Calculated properties

Calculations on the gas-phase reaction Hf(MeCp)(NMe2)3 → Hf(MeCp)H(NMe2)2 + MeN=CH2 with PBE0-D3(BJ) (remark: not checked against measurements) yield a ΔH(298 K) of reaction of 188.2 kJ mol⁻¹ and an entropy of reaction at 298 K and 1 bar of 169 J/(mol K). Calculations on the gas-phase protolysis WF6 + H2O2 → W(OOH)F5 + HF with PW6B95-D3(BJ)//ωB97X-D3(BJ) (remark: the same calculation in ωB97M-V missed its lab check on transition metals' reaction enthalpies) yield a molar reaction enthalpy ΔrH at T = 298 K of 17.6 kJ mol⁻¹. Calculations on the gas-phase reaction Al(N(CH3)2)(C2H5)2 → Al(N(CH3)2)(C2H5) + C2H5 with PBE0-D3(BJ) (remark: not checked against measurements) yield an enthalpy change for the reaction at 298 K of 303.9 kJ mol⁻¹ and an entropy of reaction at 298 K and 1 bar of 182 J/(mol K). With CCSD(T)//PBE0-D3(BJ), we obtain for the gas-phase reaction W(CH3)6 → W(CH2)(CH3)4 + CH4 (remark: not checked against measurements; a species has a lower, rearranged form) an enthalpy change for the reaction at 298 K of -18.5 kJ mol⁻¹. Calculations on the gas-phase reaction CH3N(CH3)CHCH2 → CH3N(CH2)CHCH2 + H with rev-vdW-DF2//PBE0-D3(BJ) (remark: not checked against measurements) yield an enthalpy change for the reaction at 298 K of 366.3 kJ mol⁻¹. With PBE0-D3(BJ), we obtain for the gas-phase reaction Al(iPr)3 → AlH(iPr)2 + propene (remark: not checked against measurements) a ΔH(298 K) of reaction of 111.8 kJ mol⁻¹ and an entropy of reaction at 298 K and 1 bar of 176 J/(mol K). Calculations on the gas-phase reaction Ba(OiPr)2 → Ba(OH)(OiPr) + propene with PBE0-D3(BJ) (remark: not checked against measurements) yield a ΔH(298 K) of reaction of 73.2 kJ mol⁻¹ and an entropy of reaction at 298 K and 1 bar of 178 J/(mol K). With r2SCAN-D4//PBE0-D3(BJ), we obtain for the gas-phase reaction Co(CO)3(NO) → Co(CO)2(NO) + CO (remark: the same calculation in ωB97M-V missed its lab check; the program warned about an electronic state) an enthalpy change for the reaction at 298 K of 189.6 kJ mol⁻¹. Calculations on the ligand redistribution Rh(CH₂CHCH₂)₃(g) + BCl₃(g) → Rh(CH₂CHCH₂)₂Cl(g) + BCl₂CH₂CHCH₂(g) with PW6B95-D3(BJ)//ωB97X-D3(BJ) (remark: not checked against measurements) yield a molar reaction enthalpy ΔrH at T = 298 K of 17.1 kJ mol⁻¹. Calculations on the gas-phase reaction RhCl(cod) + SiH4 → RhH(cod) + SiH3Cl (cod: 1,5-cyclooctadiene) with ωB97M-V//PBE0-D3(BJ) (remark: not checked against measurements) yield a ΔH(298 K) of reaction of 49.8 kJ mol⁻¹, a ΔG (298 K, 1 bar) of 45 kJ mol⁻¹, a ΔG (500 K, 1 bar) of 41 kJ mol⁻¹ and a ΔG (700 K, 1 bar) of 37 kJ mol⁻¹. Calculations on the gas-phase reaction SiCl4 + HF → SiFCl3 + HCl with ωB97M(2)//PBE0-D3(BJ) yield a ΔH(298 K) of reaction of -51.8 kJ mol⁻¹. Calculations on the gas-phase reaction La(NEt2)3 + NH3 → La(NH2)(NEt2)2 + HNEt2 with ωB97M-V//PBE0-D3(BJ) (remark: not checked against measurements) yield a ΔH(298 K) of reaction of 4.0 kJ mol⁻¹, a ΔG (298 K, 1 bar) of -10 kJ mol⁻¹, a ΔG (500 K, 1 bar) of -21 kJ mol⁻¹ and a ΔG (700 K, 1 bar) of -33 kJ mol⁻¹. With optB88-vdW//PBE0-D3(BJ), we obtain for the gas-phase reaction Rh(cod)Cp → Rh(cyclo[CH2CH2CHCHCH2CHCHCH]) + CpH (cod: 1,5-cyclooctadiene) (remark: not checked against measurements; a ground state's spin is unsure) an enthalpy change for the reaction at 298 K of 348.6 kJ mol⁻¹. Calculations on the gas-phase reaction Zn(iPr-amd)(C2H5) → Zn(iPr-amd) + C2H5 (iPr-amd: N,N'-diisopropylacetamidinate) with rev-vdW-DF2//PBE0-D3(BJ) (remark: not checked against measurements) yield an enthalpy change for the reaction at 298 K of 270.0 kJ mol⁻¹. With r2SCAN-D4//ωB97X-D3(BJ), we obtain for the gas-phase reaction MoO2Br2 + cyclo[NHSiH2NHSiH2] → MoO(cyclo[NSiH2NHSiH2])(OH)Br2 (second reactant: a molecular model of a silazane ring of two Si; surface modeled: silicon nitride) (remark: not checked against measurements; a structure keeps a stray imaginary mode) a molar reaction enthalpy ΔrH at T = 298 K of -5.4 kJ mol⁻¹. Calculations on the gas-phase reaction MoH2Cp2 + cyclo[OSiH2OSiH2OSiH2OSiH2] → MoH(OSiH2OSiH2OSiH2OSiH3)Cp2 (second reactant: a molecular model of a siloxane ring of four Si; surface modeled: silica) with PW6B95-D3(BJ)//ωB97X-D3(BJ) (remark: not checked against measurements) yield a molar reaction enthalpy ΔrH at T = 298 K of 79.4 kJ mol⁻¹.